Computed values

[DFT-HSE06] rutile SnO2 [P42/mnm], Zn on Sn's site, charge +2, spin 2, about C2v symmetry, nucleus: Sn with 6 O at 2.01 to 2.16 Å, 2.16 Å from the atom with the most spin, mean of 2 alike (remark: a lower, rearranged state exists; the isotropic part lacks core polarization): principal ¹¹⁹Sn hyperfine coupling constant of smallest magnitude = 35.6 MHz, ¹¹⁹Sn hyperfine A-tensor eigenvalue with the second-largest absolute value = 36.4 MHz, tin-119 hyperfine tensor eigenvalue with the largest absolute value = 39.9 MHz